DFT results

- bare (0001) surface of α-Al2O3, reaction SiMe3(NMe2) → SiMe3* + NMe2* (dissociative adsorption), 1.37 nm² surface cell: r2SCAN+rVV10 (remark: not checked against measurements) adsorption energy before reaction (negative if bound) -2.36 eV, reaction energy (from the separated reactants to the product) -1.35 eV, reaction energy (from the separated reactants to the product, at the best site found) -1.40 eV
- a-SiO2 with 4.1 OH/nm², reaction O-H* + SiHMe(OEt)2 → O-SiHMe(OEt)* + EtOH (first ligand exchange), 1.45 nm² surface cell: ωB97M-V//r2SCAN+rVV10 with a CCSD(T) cluster correction (remark: not checked against measurements; one patch of a glass that a learned potential made) adsorption energy before reaction (negative if bound) -1.30 eV, reaction energy (from the separated reactants to the separated products) -0.75 eV, reaction energy (from the separated reactants to the adsorbed products, before desorption) -1.30 eV, desorption energy of the gaseous product 0.55 eV